Q: What does optB88-vdW//r2SCAN+rVV10 give for a full inhibitor layer of p-toluidine (bound by toluidine + OH* → C7H8N* + H2O) on a-HfO<sub>2</sub> with a surface OH coverage of 6.7 per nm² (1.19 nm² supercell, coverage of 4.2 molecules/nm²) (remark: r2SCAN+rVV10 missed its lab check on layers' densities and losses; one patch of a glass that a learned potential made; the full layer is unfavourable at 200 °C and 100 Pa)?
A: The mean reaction energy per molecule is 0.16 eV.